Computed values

Calculations on the recoil ejection of F from the surface of initially bare diamond(100), with symmetric dimers (2×1), then modified (added F: 2.0 per nm²) (outermost F atom with 1 F-C bond to the surface, 5.804 eV recoil along the outward surface normal, 1.01 nm² cell, 0 K, single trajectory) with r²SCAN molecular dynamics yield a restoring force on F at 7.44 fs of 4.30 eV/Å, a restoring force on F at 17.06 fs of 2.89 eV/Å, a restoring force on F at 30.3 fs of 0.98 eV/Å and a restoring force on F at 45.85 fs of 0.35 eV/Å.
Calculations on the recoil ejection of F from the surface of rearranged form of fluorinated wurtzite ZnO(10-10), with F (PKA: outermost F with 2 F–Zn bonds to the surface, E_PKA = 6.042 eV, direction: outward normal, cell: 1.34 nm², temperature: 0 K, one trajectory) with r²SCAN molecular dynamics yield a restoring force on F at 7.07 fs of 2.91 eV/Å, a restoring force on F at 15.2 fs of 2.74 eV/Å, a restoring force on F at 23.36 fs of 2.02 eV/Å, a restoring force on F at 35.31 fs of 1.09 eV/Å and a restoring force on F at 49.54 fs of 0.54 eV/Å.